Simulation summary

Crystal, Space group, Case, Theory, Remark, Result
Pb₂SSe, #129, "(101) face, 12.3-Å-thick slab", r2SCAN+SOC, doubtful: this method may have relaxed the cell to another structure than the given one, surface energy 0.28 J/m²
dizirconium silicide, #139, "(100) face, 3.9-Å-thick slab", LDA, doubtful: it includes the strain energy of another functional's geometry, surface energy 2.10 J/m²
H₂InAsO₅, #2, -, HSE06, -, calculated widest gap near the Fermi level 4.423 eV; calculated gap between filled and empty levels 4.423 eV
Ag₂CaBa₂S₄, #12, "neutral missing Ca atom (VCa), 36-atom supercell, referenced to the pure elements", MS1, doubtful: it includes the strain energy of another functional's geometry, formation energy 6.17 eV
Au3InSb2, I4/mmm, "(110) surface, 8.4 Å film", r2SCAN, -, surface energy 0.41 J/m²
Ni₅GeS₂, #139, -, rVV10, -, density of states within about 0.4 eV of the Fermi level 0.649 states/eV per atom
Pt3Cu2In, Cmmm, -, PBEsol, -, density of states within about 0.4 eV of the Fermi level 0.419 states/eV per atom; shear modulus (Hill average) 63.98 GPa; Young's modulus (Hill average) 174.0 GPa; Poisson's ratio (Hill average) 0.360; longitudinal speed of sound in a polycrystal 4.300 km/s; transverse speed of sound in a polycrystal 2.012 km/s
LiYS2, I41/amd, "(101) surface, 9.7 Å film", WC, doubtful: it includes the strain energy of another functional's geometry, surface energy 0.61 J/m²